{"compound": "single W adatom at a close-packed step of Al(100)", "method": "r2SCAN+rVV10", "remark": "this method missed its lab check on barriers; the adatom is metastable, as it's lower once it enters or rearranges the surface; it may sink or react before it hops", "diffusion barrier for hopping along the lower step edge [eV]": 0.470, "hopping barrier for interlayer transport down the step, measured from the upper-edge site [eV]": 2.121, "downhill exchange barrier at the step, from the upper edge [eV]": 0.013}